Simulation summary

At the PBEsol level, gallium scandium nitride (GaSc4N5) (No. 87) shows a calculated density of 4.866 g/cm³, a mean nearest-neighbour (NN) spacing of 2.203 Å, a lattice parameter a of 7.002 Å, a c of 4.448 Å and a mean distance between the gallium site and the 6 closest atoms of 2.211 Å.
According to PBE, GePb3 (No. 115) has a calculated density of 7.480 g/cm³, a mean nearest-neighbour (NN) spacing of 2.880 Å, a lattice parameter a of 4.720 Å, a c of 6.917 Å and a mean distance between the lead site and the 4 closest atoms of 2.961 Å.